| Crystal | Space group | Case | Method | Remark | Result |
|---|---|---|---|---|---|
| CrRu₃ | Pmmn | - | DFT-PBEsol | - | N(E) within ~0.2 eV of EF 0.988 states/eV per atom |
| AgHg₂GaSe₄ | I4̄2m | point defect In_{Hg}, 1 in 8 | hybrid DFT (HSE06) | doubtful: it includes the strain energy of another functional's geometry | substitutional energy 0.0 eV |
| V₅S₈ | C2/m | point defect F_{S} (site 2 of 3), 1 in 16 | hybrid DFT (HSE06) | doubtful: the cell isn't fully relaxed | calculated maximum gap around the Fermi energy 0.845 eV; calculated HOMO-LUMO gap 0.845 eV; total spin magnetic moment of the cell 19 μ_B; highest spin moment of any atom 1.938 μ_B |
| Th₂NSbO(100) | I4̄m2 | 8.0 Å film | DFT (LDA) | doubtful: it includes the strain energy of another functional's geometry | surface energy 1.5 J m-2 |
| VW₂Si₆ | C222 | - | hybrid DFT (HSE06) | - | N(E) within ~0.4 eV of EF 0.219 states/eV per atom |
| Hf₂VN₂ | C2/m | - | PBEsol+DMFT | - | largest long-lived d-shell local moment in the paramagnetic state 0.256 μ_B; highest instantaneous on-site magnetic moment of the d electrons 1.792 μ_B; quasiparticle mass renormalization 1.230 |
| Mg₂CdSc₆In₃ | C2/m | - | DFT-PBEsol | - | volume per atom 22 Å³/atom |
| AgMnO₂ | C2/m | neutral point defect V_{Mn}, 36-atom cell | r2SCAN+rVV10 | not the ground state | total spin magnetic moment of the cell 29 μ_B; highest spin moment of any atom 3.493 μ_B |
| PtAu₃(112̄0) | R3̄m | 7.1 Å film | DFT (LDA) | doubtful: it includes the strain energy of another functional's geometry | surface energy 2.0 J m-2 |
| UCu₂Si₂(100) | I4/mmm | 5.8 Å film | DFT (LDA) | - | workfunction 4.3 eV |
| BaBi₂O₄ | R3̄m | 2D slab, 3 layers | rVV10 | - | ionization energy 4.7 eV |
| Pd5CuIn4 | P4/mmm | (110) surface, 4.5 Å film | SOGGA | - | workfunction 4.5 eV |
| YAuO(100) | P4/nmm | 5.7 Å film | hybrid DFT (HSE06) | - | conduction band minimum below the vacuum level 2.8 eV |
| orthorhombic BaTiO₃ | - | neutral point defect V_{O} (next to 2 Ti), 30-atom cell, from the pure elements | SevenNet-l3i5 (machine-learned potential) | - | E_f 5.3 eV |
| La2WN4 | Fddd | (010) surface, 8.0 Å film | HISS | - | ionization energy 5.2 eV |
| Pt2B | P63/mmc | Ru substituting for Pt, 1 in 16 | BLYP | doubtful: it includes the strain energy of another functional's geometry | substitutional energy 0.5 eV |
| InSb | - | point defect Pd_{In}, 1 in 16 | SOGGA | doubtful | substitutional energy 0.5 eV |
| Ni₅Sn | R32 | neutral point defect V_{Ni} (next to 9 Ni and 3 Sn), 24-atom cell | DFT-PBEsol | - | N(E) within ~0.4 eV of EF 1.466 states/eV per atom; spin polarisation near the Fermi level -5.99 %; highest spin moment of any atom 0.102 μ_B |
| SrMgAl₄ | P6/mmm | - | DFT (LDA) | - | N(E) within ~0.2 eV of EF 0.511 states/eV per atom |
| Mg₂ZnNiO₄ | Cmmm | - | OFR2 | not the ground state | magnetic moment per atom 0.2 μB/atom |
| ordered In₀.₇₅Al₀.₂₅As₀.₅Sb₀.₅ | Pmm2 | point defect Sn_{As} (next to 4 In), 1 in 8 | DFT (LDA) | doubtful: it includes the strain energy of another functional's geometry | substitutional energy 1.0 eV |
| Mn2Fe3Ga3 | Pmmm | neutral C interstitial, 32-atom cell, from the pure elements | DFT-PBEsol | - | E_f -0.6 eV |
| Ta4WC2N3 | P3m1 | Nb substituting for Ta (site 2 of 4), 1 in 16 | PBEsol+DMFT | - | largest long-lived d-shell local moment in the paramagnetic state 0.000 μ_B; highest instantaneous on-site magnetic moment of the d electrons 1.619 μ_B |
| NaInSe₂(112̄0) | R3̄m | 4.0 Å film | PBE0@PBE | - | ionization energy 6.5 eV |
| CaSnZnCdO₄ | Pm | - | DFT-PBEsol | doubtful | total (electronic + ionic) dielectric constant 12 |
| MgIn3Sn2 | Cmmm | - | DFT (r2SCAN) | - | a-axis length 4.430 Å; b-axis lattice constant 14.38 Å; unit-cell edge length c 4.808 Å; ρ 6.573 g/cc; ⟨dNN⟩ 3.208 Å; minimum nearest-neighbour distance 3.202 Å |
| L12 Ni₃In | - | point defect Au_{Ni}, 1 in 24 | DFT (LDA) | - | N(E) within ~0.4 eV of EF 1.316 states/eV per atom |
| Ca₆GeO₈ | Fm3̄m | neutral point defect V_{Ca}, 30-atom cell | WC | - | total spin magnetic moment of the cell 1.995 μ_B; highest spin moment of any atom 0.333 μ_B |
| GeRhTe₃ | R3̄ | 2D slab, 2 layers | r2SCAN+D3(BJ) | - | conduction band minimum below the vacuum level 4.4 eV |
| Zr₂PdAl | P4/mmm | point defect Hf_{Zr}, 1 in 16 | rev-vdW-DF2 | doubtful: it includes the strain energy of another functional's geometry | substitutional energy 0.0 eV |
| LuSn₂(001) | Cmcm | 4.3 Å film | HSE12 | - | calculated band gap Eg 0.0 eV |
| CuCo₂Ge₂ | P2/c | point defect Ni_{Co} (11-fold site), 1 in 12 | DFT (r2SCAN) | - | substitutional energy -0.3 eV |